formula; symmetry; theory; result
monoclinic La2Co2Si; No. 15; r²SCAN; "R at λ = 450 nm 56 %; R at λ = 550 nm 59 %; R at λ = 633 nm 59 %; R at λ = 650 nm 58 %"
hexagonal V7Ru6B8; No. 175; r²SCAN; "small-sphere absorption in water over the 400–700 nm range 8.1 μm²/μm³; small-sphere absorption in water over the 700–1350 nm range 3.0 μm²/μm³"